DFT (r2SCAN) gives a D022-Ga₃Ti(1 0 1) slab (I4/mmm, tetragonal) a specific surface energy of 1.39 J/m².
DFT (r2SCAN) predicts that a GaMg₂Pd₂(0 1 0) slab (C2/c, monoclinic) has a work function Φ of 4.09 eV.
hybrid DFT (HSE06) gives O₈S₂ScV (P2₁/c, monoclinic) a magnetization M of 0.00 Bohr magnetons per atom.
DFT (r2SCAN) gives MgHfF6 (R-3) a Raman scattering efficiency of the strongest peak above 50 cm⁻¹ of 12.1 10⁻⁹ per cm and steradian, a combined scattering efficiency of all Raman peaks above 50 cm⁻¹ (longitudinal optical phonons omitted) of 40.7 10⁻⁹ per cm and steradian, a fraction of the total integrated Raman intensity in the strongest peak of 30 % and a maximum zone-center phonon frequency without the nonanalytic correction of 659 cm⁻¹.
DFT (r2SCAN) gives CuMnSb₂ (P3̄m1, trigonal) a maximum local moment m_max of 3.68 Bohr magnetons, a saturation magnetic polarisation Js of 0.00 T, an unsigned degree of spin polarisation at EF of 0.00 % and an energy gain of the FM state over the most stable alternative spin configuration of -49 meV per magnetic atom.
r2SCAN+rVV10 predicts that Ge₃Li₂Sr₂ (Cmcm, orthorhombic) has a magnetization M of 0.00 Bohr magnetons per atom.
r2SCAN+DMFT at 600 K with no U on the anions, paramagnetic, from the conductivity under 0.5 eV predicts that O₄RhSr₂ (I4/mmm, tetragonal) has an effective plasma frequency ωp from the DMFT optical spectral weight below 0.5 eV of 2.21 eV.
DFT (r2SCAN) gives Hf₅Sb₃Zn (P6₃/mcm, hexagonal) a modulus of rigidity (G) of 74 GPa and a Young's modulus of elasticity of 187 GPa.
DFT (r2SCAN) predicts that ordered Mg₀.₄Cd₀.₂Zn₀.₄S (Cmc2₁, orthorhombic) has a bulk modulus of 66 GPa.
DFT (r2SCAN) gives Sc5As4S (Immm) an electron–phonon coupling constant times mean square phonon energy (r2SCAN, including any spin–orbit correction) of 118 meV² and an ω_log (r2SCAN, with any SOC correction) of 24.9 meV.
r2SCAN+rVV10 predicts that a Cu₂MgS₂Se₂Si(1 0 0) slab (C2, monoclinic) has a VBM depth below vacuum of 5.08 eV.
r2SCAN+rVV10 gives AgAs₂In₃Te₂ (P4̄m2, tetragonal) (remark: without scattering by electrons) a r2SCAN-BTE κl ∥ a at 300 K of 2.61 W/(m K), a κ_lat,b (300 K, BTE, r2SCAN) of 2.61 W/(m K), a c-axis κ_lat at 300 K from first-principles Boltzmann transport (r²SCAN) of 1.30 W/(m K), an average LTC at 300 K excluding isotope scattering, from r2SCAN Boltzmann transport calculations of 2.18 W/(m K) and a phonon thermal conductivity κph in the direction where it is highest, from the Boltzmann equation with r2SCAN at 300 K of 2.61 W/(m K).